DFT results

Formula & Space group & System & Method & Remark & Result \\
\hline
the reaction RuCl2(CO)3* + H* → RuCl(CO)3* + HCl* on Ru(0001) & - & - & optB88-vdW//rev-vdW-DF2 & the same calculation in rev-vdW-DF2 missed its lab check; only an estimate, as no saddle converged & E$_{act}$ vs. separately adsorbed reactants 1.66 eV \\
wurtzite AlN & P63mc & Si on N's site, charge -1, no free-carrier scattering, 1e20 defects/cm³, averaged over directions & HSE06 (partly with r2SCAN force constants) + T-matrix and Boltzmann transport & the same calculation in r2SCAN missed its lab check on dopants that give free carriers; the defect's scattering is probably a little low; the change in the bonds probably reaches beyond the atoms calculated & lattice thermal conductivity at room temperature with defect scattering from force-constant changes only 152 W/(m·K) \\
the reaction CH2CHC(O)CCHC* + O* → CHCHC(O)CCHC* + OH* on Mo(110) & - & - & harmonic transition-state theory on RPBE//rev-vdW-DF2 & - & log10 of the forward rate constant in s⁻¹ at 200 °C, per site at unit coverages -1.5; log10 of the forward rate constant in s⁻¹ at 300 °C, per site at unit coverages 1.1; log10 of the forward rate constant in s⁻¹ at 400 °C, per site at unit coverages 2.9; log10 of the backward rate constant in site⁻¹ s⁻¹ at 300 °C and unit coverages 6.6 \\
zinc-blende SiGe & F-43m & Tc on Si's site, an ordered alloy, net spin 1 μB at charge 0 and 0 μB at charge -1 & HSE06 & such barriers missed their lab check, and real ones can be far lower & E$_{b}$,n (classical, CC diagram, q = 0 before capture) 1.39 eV; electron capture barrier from Marcus theory (initial charge state 0) 1.61 eV; hole capture barrier from Marcus theory (initial charge state -1) 0.61 eV \\